First-principles data

Crystal; Symmetry; Case; Theory; Remark; Result
germanium disulphide (GeS₂); Cmcm; (221) slab; r2SCAN; perhaps lowered by a distortion; surface energy σ 0.13 J m-2
MnRhB; Pnma; (201) surface; r2SCAN; -; E_vac − EF 4.39 eV